Computed values

hexagonal ZnO (10-10)/tetragonal Ca2ZnN2 (110) interface; r²SCAN+rVV10; work of separation 1.60 J/m²; shortest distance across 2.14 Å; interface dipole 2.18 eV
cubic Ag2O (110)/cubic InP (110) interface; r²SCAN+rVV10; work of separation 1.56 J/m²; shortest distance across 1.59 Å; interface dipole 0.266 eV
CoSi/ZnSe (001); r2SCAN; interface energy 2.09 J/m²
trigonal Ag2BaS2 (0001)/orthorhombic GeS (100) interface; r²SCAN+rVV10; work of separation 0.644 J/m²; shortest distance across 2.64 Å; interface dipole 0.328 eV
junction between Hg0.0625Cd0.8125Mg0.125Se and MgTe, pseudomorphic on CdS0.375Te0.625(001); HSE06+SOC; electron barrier from the first layer into the second 1.75 eV; hole barrier from the first layer into the second -0.0724 eV; calculated first layer's gap 1.33 eV; calculated second layer's gap 3.01 eV
orthorhombic Ca2Sn (100)/monoclinic ZnSiO3 (100) interface; r²SCAN+rVV10; work of separation 2.64 J/m²; shortest distance across 2.28 Å; interface dipole -0.591 eV
Fm-3m Pb(111) on P-3m1 SrMg2Sb2(0001); r²SCAN+rVV10; shortest distance across 3.01 Å; interface dipole 0.178 eV
orthorhombic OsAs2 (010)/cubic Si (110) interface, coincidence cell 2; r²SCAN+rVV10; work of separation 2.69 J/m²; shortest distance across 2.37 Å; interface dipole -0.379 eV
rhombohedral Ba2NF (10-14) with an orthorhombic La2TiO5 (100) overlayer; r²SCAN+rVV10 with HSE06 band edges; valence offset (film less substrate) -2.28 eV; conduction offset (film less substrate) 0.974 eV
NaPd4Zn8 (space group I4/mmm); r2SCAN; mass that the first step takes up as Mg 12.2 %
hexagonal Zr5Si3 (0001)/tetragonal TlInSe2 (100) interface; r²SCAN+rVV10 (remark: this method failed a lab check: work of separation); work of separation 2.03 J/m²
orthorhombic Ca3GeO (110)/trigonal MgAl2C2 (0001) interface; r²SCAN+rVV10; work of separation 1.59 J/m²; shortest distance across 1.76 Å; interface dipole 0.117 eV
InO6SbZn2 (space group R3); r2SCAN; volume 11.3 Å³ per atom
B2 PrCd (111) on top of rhombohedral MgB9N (0001); r²SCAN+rVV10 with HSE06 band edges (remark: this method failed a lab check: a barrier's change between two metals on one substrate; 4f levels left out); electron barrier 0.710 eV; hole barrier 1.64 eV
BaIn6Sn (space group P4/mmm); r2SCAN; bulk modulus 40 GPa
Bi2Te3/PtSeS vdW heterojunction; HSE06 with r²SCAN's spin-orbit shift; calculated lower sheet's gap 2.11 eV
CuAu-I-type MnPt (001)/cubic YPt3 (100) interface; r²SCAN+rVV10; work of separation 5.38 J/m²; shortest distance across 2.67 Å; contact potential -1.03 eV
La3Ga2Al9 (space group Immm), (123) surface; r2SCAN; work function 3.80 eV
junction between CdSSe (Se content 18.75%) and MgSSe (Se content 18.75%), pseudomorphic on InP(001); HSE06+SOC; electron barrier from the first layer into the second 1.39 eV; hole barrier from the first layer into the second 0.687 eV; calculated first layer's gap 1.90 eV; calculated second layer's gap 3.98 eV
hexagonal C (0001)/B1 LiF (100) interface; r²SCAN+rVV10; shortest distance across 3.12 Å; interface dipole 0.0566 eV
Ga5Zr3 (space group Cmcm), (111) slab; r2SCAN; work function 4.43 eV
interface between Os3Ir and a-ZrO2; r²SCAN with HSE06 band edges (remark: a learned potential made the glass; doubtful); hole barrier 3.40 eV
YI3 in bilayer form; r²SCAN+rVV10 (remark: this method failed a lab check: normal stiffness); normal stiffness 31.8 GPa/nm
amorphous CaTiO3 on 4H-SiC; r²SCAN with hybrid band edges (remark: a learned potential made the glass); hole barrier 2.74 eV